Simulation summary

When interstitial ruthenium in Bi3SbTe6 (R-3m, #166) (alloy with ordered site occupancies) is calculated with DD-RSH-CAM, the nearest-neighbour Ru–Te distance, charge state +2 is 2.74 Å and the nearest-neighbour Ru–Sb distance, charge state 0 is 2.68 Å.